Crystal & Space group & Method & CIELAB lightness & a* & Colour coordinate b* & CIELAB chroma \\
\hline
Nb14RuTa & P4/mmm, #123 & r2SCAN & 82 & 0.00 & 2 & 2 \\
AsBLaRh3 & Cmcm, #63 & r2SCAN & 74 & 1 & 2 & 2 \\
La3Pd2Al4 & C2/m & r2SCAN & 79 & 1 & 1 & 1 \\
AsRhY & Pnma, #62 & r2SCAN & 72 & -2 & 1 & 2 \\
BaGa6Ir4 & P-6m2, #187 & r2SCAN & 82 & 0.00 & 5 & 5 \\
CuIr3Rh4 & C2/m, #12 & r2SCAN & 91 & 0.00 & 2 & 2 \\
I2PPa2 & P-3m1, #164 & r2SCAN+rVV10 & 57 & 5 & -7 & 9 \\
ordered LaNi2Ge1.5Si0.5 & P-4m2, #115 & r2SCAN & 73 & -3 & 6 & 7 \\
CuMgPtZn & F-43m, #216 & r2SCAN & 87 & 4 & 27 & 27 \\
Hf2Ir3Sc & P4/mmm, #123 & r2SCAN & 75 & 6 & 4 & 7 \\
Bi2In6Pt & P-62m, #189 & r2SCAN+rVV10 & 89 & -2 & 2 & 2 \\
Y8C4O3 & C2/m & r2SCAN & 63 & 1 & 8 & 8 \\